Calculated properties

compound; space group; functional; wavelength (dip in reflectance) [nm]; reflectance (dip in reflectance) [%]
YCo₂Ga₂B; P4/mmm; r2SCAN; 520; 38
CaZn10In; Pmmm; r2SCAN; 530; 72
YIrSn; P-62m; r2SCAN; 630; 41
SrMgZn₂In; Imm2; r2SCAN; 400; 52
Mg₂PdZnGa; P2₁/m; r2SCAN; 540; 59
Li₃Rh₂Ga₃; R3m; r2SCAN; 400; 42
Sc₄CSe₂; Cmmm; r2SCAN; 500; 26
Y₃Sc₃IrSi₂; P-62m; r2SCAN; 410; 40
Y₂PdAu₃Al₄; P-4m2; r2SCAN; 510; 42
ZrPd₂Al₅; I4/mmm; r2SCAN; 400; 48
Heusler Ir2MnAl; Fm-3m; r2SCAN; 500; 47
CaAu6Sn2; P4/mmm; r2SCAN; 670; 57
BaAg2InTe4; I-42m; r²SCAN+rVV10; 440; 32
BiRhS₂; P3m1; r²SCAN+rVV10; 510; 46
La4AuO7; C2/m; r2SCAN; 660; 11
Nb4Au2CN; P-3m1; r2SCAN; 520; 53
Y₄AsS₃; I4/mmm; r2SCAN; 500; 6
SrCu6Al6; Immm; r2SCAN; 480; 56
BaSr₂Mg₃; P4/mmm; r2SCAN; 670; 50
FeCoNi₂; I4/mmm; r2SCAN; 440; 61
Y₃AlN; Pm-3m; r2SCAN; 500; 49
HfAuZn₁₁; C2/m; r2SCAN; 490; 57
SrPdZrTe₃; P2₁/m; r²SCAN+rVV10; 530; 35
Sc₂CuGa₃; Fmmm; r2SCAN; 480; 42